Calculated properties

With r2SCAN, of the electrons alone, at long wavelengths, we obtain for CdYCsSe3 (space group Cmcm) a Δn of 0.319 and a refractive index n of 2.256.

Calculations on IrGaGe (space group F-43m) with r2SCAN meta-GGA yield a net magnetic moment μ of 0.00 Bohr magnetons per atom.

Calculations on In2ZnTe4 (space group I-42m) with the Wannier-Mott model (on r2SCAN's masses and permittivity) yield an excitonic binding energy EB from the Mott–Wannier model of 0.015 eV and an a_exc (Wannier-Mott) of 55.3 angstrom.

Calculations on Nb3CsO8 (space group Cmcm) with r2SCAN+rVV10 yield a formation energy of -2.88 eV/atom.